DFT results

Crystal & Space group & Method & Result \\
\hline
Cd₃Ti₄ & I4/mmm & r²SCAN & transport spin polarisation Pt (negative for minority spin) 0.00 %; smallest principal plasma frequency 3.32 eV; ωp (maximum over directions) 3.81 eV; ρ × λ 17.3 10⁻¹⁶ Ω m²; resistivity–mean free path product along the most favorable axis 14.9 10⁻¹⁶ Ω m²; ρλ figure of merit along the least favorable axis 25.5 10⁻¹⁶ Ω m² \\
Rh₂YSi & P6₃/mmc & r²SCAN & transport spin polarisation Pt (negative for minority spin) 0.00 %; smallest principal plasma frequency 1.74 eV; ωp (maximum over directions) 4.80 eV; ρ × λ 25.9 10⁻¹⁶ Ω m²; resistivity–mean free path product along the most favorable axis 12.2 10⁻¹⁶ Ω m²; ρλ figure of merit along the least favorable axis 59.4 10⁻¹⁶ Ω m² \\
IrMoHf₂ & Fm3̄m & r²SCAN & transport spin polarisation Pt (negative for minority spin) 0.00 %; smallest principal plasma frequency 5.36 eV; ωp (maximum over directions) 5.36 eV; ρ × λ 9.3 10⁻¹⁶ Ω m²; resistivity–mean free path product along the most favorable axis 9.3 10⁻¹⁶ Ω m²; ρλ figure of merit along the least favorable axis 9.3 10⁻¹⁶ Ω m² \\
Rh₄SrSb₂ & I4/mcm & r²SCAN+rVV10 & transport spin polarisation Pt (negative for minority spin) 16 %; root-mean-square band velocity at EF 2.12 10⁵ m/s; smallest principal plasma frequency 2.13 eV; ρ × λ 22.9 10⁻¹⁶ Ω m²; resistivity–mean free path product along the most favorable axis 19.6 10⁻¹⁶ Ω m²; ρλ figure of merit along the least favorable axis 25.0 10⁻¹⁶ Ω m² \\